We ran PBEsol+U on vanadium(II) oxide in P6₃/mmc and found that its frequency of the most intense infrared-active mode is 496 1/cm, its band strength A of the most intense infrared absorption is 521 km/mol per formula unit, its volume-normalized sum of all IR mode intensities is 47.43 km/mol per Å³, its strongest IR peak intensity normalized to the sum of all IR intensities is 56 % and its maximum phonon frequency ω_max at the Gamma point (no NAC) is 511 1/cm.

When KSbS₂ in Cc is calculated with r²SCAN+rVV10 (remark: with a line 95% as strong at 141 cm⁻¹), the frequency of the most intense infrared-active mode is 284 1/cm.

We ran r²SCAN+rVV10 on Rb₂MgSiS₄ in I-42m (remark: with a line 90% as strong at 352 cm⁻¹) and found that its frequency of the most intense infrared-active mode is 486 1/cm.

When CsRbThBr₆ in I-4 is calculated with r²SCAN+rVV10, the frequency of the most intense infrared-active mode is 191 1/cm, the band strength A of the most intense infrared absorption is 304 km/mol per formula unit, the volume-normalized sum of all IR mode intensities is 1.89 km/mol per Å³ and the maximum phonon frequency ω_max at the Gamma point (no NAC) is 191 1/cm.

We ran r²SCAN+rVV10 on fresnoite-type barium titanium germanate in P4bm (remark: with a line 82% as strong at 292 cm⁻¹) and found that its frequency of the most intense infrared-active mode is 752 1/cm.